Calculated properties

[harmonic transition-state theory on optB88-vdW//rev-vdW-DF2] CH3CH(CH3)NH* → CH3CH(CH3)N* + H* on the Si-terminated NiSi2(111) surface (remark: the same calculation in rev-vdW-DF2 missed its lab check on barriers): log10 of the forward rate constant in s⁻¹ (200 °C) = -3.9, log10 of the forward rate constant in s⁻¹ (300 °C) = -1.1, log10 of the forward rate constant in s⁻¹ (400 °C) = 0.9, log10 of the backward rate constant in s⁻¹ (300 °C, per site at unit coverages) = 6.7
[r2SCAN] w-ZnO with 12.5% In and 6.25% compensating vacancies on the cation sublattice, zero stress, one Zn39In6O48 special quasirandom structure (SQS) (remark: not checked against measurements): electromechanical coupling kt² = 11.6 %
[PBEsol] zinc-blende gallium arsenide, Ga-site vacancy neighboring a substitutional Si impurity at the Ga site, most stable configuration on the diffusion path (remark: the same calculation in r2SCAN missed its lab check): lowest principal value of the elastic dipole (positive if it expands the crystal) (charge -2, Fermi level at the valence band top) = -10.6 eV, middle principal value of the elastic dipole (positive if it expands the crystal) (charge -2, Fermi level at the valence band top) = -10.2 eV, highest principal value of the elastic dipole (positive if it expands the crystal) (charge -2, Fermi level at the valence band top) = -9.2 eV
[r²SCAN with semicore states] amorphous indium-gallium oxide (1:2 In:Ga), In atom (bonded to 4 O at 2.02 to 2.13 Å), quenched, defect-free, sample ID 1 (remark: such values missed their lab check, which had only other elements; a learned potential made the glass; the sign means little, as η is near 1): quadrupole coupling C_Q of ¹¹⁵In = 297 MHz
[a collision-limit estimate on ωB97M-V//PBE0-D3(BJ) with Lindemann falloff] gas-phase reaction cyclo[CH(CH3)CH2CH2CH2CH2] → cyclo[CH2CH2CH2CH2CH] + CH3 (remark: not checked against measurements): log10 of an upper bound on the rate constant in s⁻¹ (300 °C, in 100 Pa of N2) = -13.8
[HSE06-D3(BJ)//r²SCAN+rVV10 with a CCSD(T) cluster correction] Si(110) surface with its remaining dangling bonds terminated by H, reaction F* + H* → HF(g) (recombinative desorption) at two bonded surface atoms (Si-F and Si-H), 1.25 nm² surface cell (remark: not checked against measurements): reaction energy (to the separated products) = 3.19 eV, reaction energy (to the adsorbed products, before desorption) = 3.03 eV, desorption energy of the gaseous product = 0.16 eV
[r²SCAN+rVV10] a shorted capacitor of tetragonal (P4mm) PbTiO3 (001) between RuO2-ended SrRuO3(001) electrodes, 9 cation planes thick, ending in PbO, cubic perovskite SrRuO3 strained to fit the film, abrupt single-domain model (remark: not checked against measurements): mean out-of-plane polar cation-anion offset in the bulk = 0.41 Å
[r²SCAN with HSE06 band edges] ScAl7N8 (Cm), substitutional Cr impurity at the Sc site, ordered alloy, at the chemical-potential limit that minimizes the defect formation energy, μ_Cr = 0 eV and μ_Sc = -2.56 eV referenced to the elements (remark: the host itself is unstable; the chemical potentials are unsure; an unsure finite-size correction; not checked against measurements): formation energy with Fermi level at valence band top (charge +3) = -4.03 eV
[PBEsol ΔSCF on r²SCAN+rVV10 geometries] clean Ru(0001) surface, C atom (in C8H10ORu; bonded to 2 H, C and Ru) of reacted RuCpEt(CO)2 (split into C8H10ORu (on Ru) and CO (on Ru)), adsorbed at an areal density of 0.99/nm² (remark: not checked against measurements; other products may be lower): core-level C 1s binding-energy shift (relative to C bonded to 2 H, C and Ru in gaseous RuCpEt(CO)2, after adding the adsorbate-free surface's work function) = -0.96 eV
[PBEsol ΔSCF on r²SCAN+rVV10 geometries] 4H-SiC(0001) with each outermost Si capped by one OH, surface Si atom (bonded to 3 C, and to O of the adsorbate; 1.7 Å below the adsorbate-free surface's top heavy atom) beside reacted atomic O (turned into HO2 (with OH from the slab, on Si)), adsorbed at an areal density of 1.02/nm² (remark: an idealized termination; other products may be lower): core-level Si 2p3/2 binding energy (from the vacuum level of the adsorbate-free surface, calibrated to one measured line) = 105.65 eV, core-level Si 2p3/2 binding-energy shift (relative to the substrate's own line) = 0.36 eV
[PBEsol ΔSCF on r²SCAN+rVV10 geometries] bare Ir(111), surface Ir atom (bonded to 9 Ir, and to C and Mo of the adsorbate; 0.2 Å above the adsorbate-free surface's top heavy atom; one of 2 alike) beside intact adsorbed Mo(CO)6, coverage 0.98 per nm² (remark: its lab check passed, but had no case like this; at best metastable, as a reacted form is lower): core-level Ir 4f7/2 binding energy (from the Fermi level, calibrated to one measured line) = 60.78 eV, core-level Ir 4f7/2 binding-energy shift (relative to the substrate's own line) = -0.03 eV
[HSE06 + Boltzmann transport with a constant mean free path] TlCu4Se3 (P4/mmm), r2SCAN-optimized geometry (remark: not checked against measurements): transverse orbital magnetoresistance Δρ/ρ (averaged over three axes, with field times mean free path at 100 T nm) = 1.3 %, transverse orbital magnetoresistance Δρ/ρ (averaged over three axes, with field times mean free path at 1000 T nm) = 54 %, longitudinal orbital magnetoresistance Δρ/ρ (averaged over three axes, with field times mean free path at 100 T nm) = 0.74 %, longitudinal orbital magnetoresistance Δρ/ρ (averaged over three axes, with field times mean free path at 1000 T nm) = 26 %